First-principles data

BaCo₂NbN₃ (barium cobalt niobium nitride) (I4/mmm, No. 139) by r2SCAN meta-GGA => energy of formation -0.65 eV/atom